Calculated properties

Q: What does HSE06 hybrid DFT give for tetragonal PbTe (space group I4/mmm, tetragonal)?
A: The computed Eg is 0.4 eV.
When PbTe (phase not stated) is measured, the band gap is 0.31 eV (298 K, direct, at L point).

Q: What does r2SCAN+rVV10 give for C8H12O4 (space group P-1)?
A: The computed Eg is 3.6 eV.

Task: estimate the r2SCAN meta-GGA result for orthorhombic Sr8InGa2 (space group Imm2, orthorhombic).
Answer: computed Eg 0.0 eV

Task: estimate the HSE06 hybrid DFT result for cubic K2LaReO6 (space group Fm-3m, cubic).
Answer: computed Eg 2.9 eV

Q: What does r2SCAN meta-GGA give for LiTlNbF6 (space group P-31c)?
A: The computed Eg is 0.9 eV.

Q: What does r2SCAN meta-GGA give for monoclinic Sc3Au2Zn4 (space group C2/m, monoclinic)?
A: The computed Eg is 0.0 eV.

Q: What does r2SCAN+rVV10 give for rhombohedral Ba2UTaS6 (space group R-3m, rhombohedral)?
A: The computed Eg is 0.0 eV.

Task: estimate the r2SCAN meta-GGA result for monoclinic Ra2BiTaO6 (space group C2/m, monoclinic).
Answer: computed Eg 3.1 eV

Q: What does HSE06 hybrid DFT give for monoclinic Ag2Ga2GeO6 (space group C2/m, monoclinic)?
A: The computed Eg is 2.4 eV.

Task: estimate the HSE06 hybrid DFT result for triclinic CuRuF6 (space group P-1, triclinic).
Answer: computed Eg 2.5 eV

Task: estimate the r2SCAN+rVV10 result for triclinic C7H13ClN2O (space group P-1, triclinic).
Answer: computed Eg 3.2 eV

Task: estimate the HSE06 hybrid DFT result for monoclinic CaMg(TeO3)2 (space group C2/c, monoclinic).
Answer: computed Eg 4.4 eV

Task: estimate the HSE06 hybrid DFT result for rhombohedral AgV(SO4)2 (space group R-3, rhombohedral).
Answer: computed Eg 3.4 eV

Task: estimate the r2SCAN+U result for tetragonal NiGaRhO4 (space group P4_122, tetragonal).
Answer: computed Eg 1.5 eV

Q: What does HSE06 hybrid DFT give for monoclinic La2CdRhO6 (space group P2_1/c, monoclinic)?
A: The computed Eg is 1.5 eV.

Q: What does HSE06 hybrid DFT give for monoclinic BaLaAlTe4 (space group P2_1/m, monoclinic)?
A: The computed Eg is 1.2 eV.